First-principles data

With DFT (PBEsol), we obtain for an Au3 Bi3 In4(11-20) slab (space group P3m1) (4.4 Å film) a work function Φ of 4.10 eV. Calculations on a Mg1 Sn1 Sr2(110) slab (space group Fm-3m) (17.0 Å film) with r2SCAN meta-GGA yield a work function Φ of 2.90 eV. With DFT (PBEsol), we obtain for the (110) surface of PtGe2 (space group Pnnm) (16.9 Å film) a work function Φ of 4.38 eV. Calculations on an ordered SrMg0.5Zn0.5(11-20) slab (space group R3m) (4.7 Å film) with DFT (PBEsol) yield a work function Φ of 2.81 eV. Calculations on a Co2 Cu2 Ni1(110) slab (space group I4mm) (6.9 Å film) with vdW-DF-cx yield a work function Φ of 4.46 eV. Calculations on an Al1 Cu2 Sc1(110) slab (space group Fm-3m) (4.3 Å film) with AM05 yield a work function Φ of 3.19 eV. Calculations on a Cu2 Ni2 Ru1(11-20) slab (space group R-3m) (7.7 Å film) with HSE06 hybrid DFT yield a work function Φ of 4.36 eV. Calculations on a Nb2 Si2 W1(101) slab (space group P4/mbm) (9.3 Å film) with r2SCAN meta-GGA yield a work function Φ of 3.98 eV. Calculations on a Ca1 Ni5 Sc4(110) slab (space group P4/mmm) (4.5 Å film) with HSE06 hybrid DFT yield a work function Φ of 2.95 eV. With HSE06 hybrid DFT, we obtain for a B2 C1 Pt2 Th1(100) slab (space group I4/mmm) (7.6 Å film) a work function Φ of 4.47 eV. With HISS, we obtain for a Mo1 Ni8(100) slab (space group I4/mmm) (14.9 Å film) (remark: doubtful: the cells may be in different spin or electronic states, so their differences needn't come from the stated change) a work function Φ of 4.79 eV. With r2SCAN+rVV10, we obtain for the (10-11) surface of BaMg3 (space group P63/mmc) (8.2 Å film) a work function Φ of 2.97 eV. With r2SCAN meta-GGA, we obtain for a two-dimensional (2D) nanosheet of P1 S2 Ti2 (space group R-3m) (2 layers) a work function Φ of 5.70 eV. Calculations on a Ge1 Ti1(001) slab (space group Cmcm) (12.8 Å film) with HSE06 hybrid DFT yield a work function Φ of 3.94 eV. Calculations on an Al5 Co1 Cu1 Pt1(110) slab (space group P4mm) (4.0 Å film) with HSE12s (remark: doubtful) yield a work function Φ of 4.44 eV. Calculations on an Al1 Au1 Hf1(10-10) slab (space group P-62m) (17.5 Å film) with HSE06 hybrid DFT yield a work function Φ of 3.98 eV.